Formula; Case; Theory; Remark; Theoretical bandgap shift of the undoped host with the same number of added electrons and a uniform compensating background [eV]; Optical effective mass of the undoped host with the same number of electrons added in a jellium background [m_e]; Unscreened plasma energy ħω_p of the undoped host at the same electron density in jellium [eV]
Te-substituted 3C-SiC (F-43m, 1.56% of the Si sublattice, dopant concentration 7.6×10²⁰ cm⁻³); periodic charge-neutral doping, pristine r2SCAN lattice constants, SOC not included; r2SCAN; the same calculation in HSE06 missed its lab check; -0.013; 0.371; 2.37